First-principles data

| formula | case | functional | remark | bond distance of the new H-Al bond in the final state [Å] |
|---|---|---|---|---|
| amorphous Al$_2$O$_3$ with 7.2 OH/nm² | reaction C8H11O3Si* + H2 → C8H12O3Si + H* at a full inhibitor layer of trimethoxy(phenyl)silane (bound by SiPh(OMe)3 + H* → SiC8H11O2* + CH4O; 1.8 per nm²), 1.11 nm² of surface per supercell | r²SCAN+rVV10 | one patch of a glass that a learned potential made; other bonds change too; the slab has a lower form | 1.69 |